DFT results

formula & space group & theory & result \\
\hline
FeAl2TeO8 & Cmmm & r2SCAN+U & average frequency weighted by the Fe partial VDOS 366 1/cm; average frequency weighted by the Al partial VDOS 402 1/cm; average frequency weighted by the Te partial VDOS 268 1/cm; average frequency weighted by the O partial VDOS 520 1/cm \\
Ca2Se4Zr & Pbam & r2SCAN+rVV10 & average frequency weighted by the Ca partial VDOS 166 1/cm; average frequency weighted by the Zr partial VDOS 135 1/cm; average frequency weighted by the Se partial VDOS 137 1/cm \\
P2SrZn2 & P-3m1 & DFT-r2SCAN & average frequency weighted by the Sr partial VDOS 123 1/cm; average frequency weighted by the Zn partial VDOS 133 1/cm; average frequency weighted by the P partial VDOS 263 1/cm \\
B2Ba2ClO6Y & P21/m & DFT-r2SCAN & average frequency weighted by the Ba partial VDOS 95 1/cm; average frequency weighted by the Y partial VDOS 198 1/cm; average frequency weighted by the B partial VDOS 900 1/cm; average frequency weighted by the O partial VDOS 459 1/cm; average frequency weighted by the Cl partial VDOS 123 1/cm \\
AlB2-type TaB2 & P6/mmm & DFT-r2SCAN & average frequency weighted by the Ta partial VDOS 138 1/cm; average frequency weighted by the B partial VDOS 619 1/cm \\
ordered AgBSe0.5S1.5 & C2 & DFT-r2SCAN & average frequency weighted by the Ag partial VDOS 76 1/cm; average frequency weighted by the B partial VDOS 533 1/cm; average frequency weighted by the Se partial VDOS 169 1/cm; average frequency weighted by the S partial VDOS 298 1/cm \\
Ba2PtSe & R-3m & r2SCAN+rVV10 & average frequency weighted by the Ba partial VDOS 83 1/cm; average frequency weighted by the Pt partial VDOS 56 1/cm; average frequency weighted by the Se partial VDOS 111 1/cm \\
trigonal C5V6 & - & DFT-r2SCAN & average frequency weighted by the V partial VDOS 300 1/cm; average frequency weighted by the C partial VDOS 641 1/cm \\
F3Zn & R-3c & DFT-r2SCAN & mean vibrational frequency 248 1/cm; TD derived from the average phonon frequency 476 K; widest phononic band gap 0 1/cm; E_ZPE 46.2 meV per atom; specific isochoric heat capacity cv at T = 298 K 0.710 J/g·K \\
As4Ta5 & I4/m & DFT-r2SCAN & average frequency weighted by the Ta partial VDOS 142 1/cm; average frequency weighted by the As partial VDOS 194 1/cm \\
Ba3Cs2Cu2S10Sb2 & C2/m & r2SCAN+rVV10 & average frequency weighted by the Cs partial VDOS 65 1/cm; average frequency weighted by the Ba partial VDOS 78 1/cm; average frequency weighted by the Cu partial VDOS 116 1/cm; average frequency weighted by the Sb partial VDOS 127 1/cm; average frequency weighted by the S partial VDOS 211 1/cm \\
InNbO6Sr2 & P21/c & DFT-r2SCAN & average frequency weighted by the Sr partial VDOS 129 1/cm; average frequency weighted by the In partial VDOS 186 1/cm; average frequency weighted by the Nb partial VDOS 258 1/cm; average frequency weighted by the O partial VDOS 392 1/cm \\